DFT results

monoclinic Ba3SrPt2 (C2/m) by r2SCAN+rVV10 → Ba 5d partial density of states at the Fermi level per eV per Ba atom 0.44, Sr 4d partial density of states at the Fermi level per eV per Sr atom 0.28, Pt 5d partial density of states at the Fermi level per eV per Pt atom 0.034
Sc3Ta2WC6 (C2/m) by DFT-r2SCAN → real part of the dielectric constant at a wavelength of 633 nm 4.8, imaginary permittivity ε″ at 633 nm 17